1. wurtzite GaN [P63mc], B on Ga's site next to In on Ga's site, charge 0, C1 symmetry, local vibrational mode: the 3rd highest of 7 found about its light atoms: PBEsol at r²SCAN's lattice (remark: the defect has a further local mode, which wasn't calculated; may lie within the host's longitudinal optical band) harm. freq. 741 cm⁻¹